Calculated properties

gas-phase ion-pair formation e⁻ + Se(NH2)(OtBu) → Se(NH2)⁻ + OtBu⁺ (rearranged) + e⁻ by ωB97M-V//ωB97X-D3(BJ) (remark: not checked against measurements) → minimum energy thermochemically required for the reaction at 0 K 6.76 eV
F interstitial at the coincidence-lattice interface between NiAl(110) and N-terminated wurtzite AlN(0001̄), area per solute 0.93 nm², supercell with 8:11 surface cells, rotation angle 12.4°, in-plane strains in AlN of 3.7% and -2.7% by RPBE (remark: not checked against measurements; an idealized interface, with no sites tried inside the AlN) → interstitial segregation energy from bulk NiAl at the lowest-energy segregation site (negative if exothermic) -3.51 eV